{"compound": "TaWSi2", "space_group": "No. 38", "method": "PET-OMat-S (machine-learned potential)", "isotropic shear modulus μ (Hill approximation) [GPa]": 90.33, "aggregate Young's modulus Y (VRH) [GPa]": 237.1, "Poisson's ratio from the Hill-averaged bulk and shear moduli": 0.312, "polycrystalline longitudinal elastic wave velocity v_l [km/s]": 5.320, "transverse wave speed c_T in a polycrystalline solid [km/s]": 2.779, "θ_D from elastic constants [K]": 375.8}
{"compound": "SrSiP", "space_group": "P4/nmm", "method": "hybrid DFT (HSE06)", "formation energy from the elements [eV/atom]": -0.56}
{"compound": "MAX-phase V2CGe", "method": "r2SCAN+SOC", "mean density of states in a window of roughly ±0.2 eV centred on E_F [states/eV per atom]": 0.606}
{"compound": "Ti2CoIr2CuGa2", "space_group": "No. 115", "method": "DFT (LDA)", "mean density of states in a window of roughly ±0.2 eV centred on E_F [states/eV per atom]": 0.677, "spin polarization near the Fermi level [%]": 17.73, "largest atomic spin magnetic moment [Bohr magnetons]": 0.949}
{"compound": "TiFeCoSi", "space_group": "No. 216", "method": "MACE-MPA-0 (machine-learned potential)", "formation energy from the elements [eV/atom]": -0.67}
{"compound": "Cu2TiSe3", "space_group": "No. 12", "method": "HISS+SOC", "calculated band gap E_g [eV]": 1.09}
{"compound": "Ni2Al", "space_group": "No. 36", "system": "at 10 GPa", "method": "r2SCAN-L", "atomic volume [Å^3/atom]": 11.2}
{"compound": "NiCoSi2", "space_group": "No. 4", "method": "DFT (r2SCAN)", "atomic volume [Å^3/atom]": 10.8}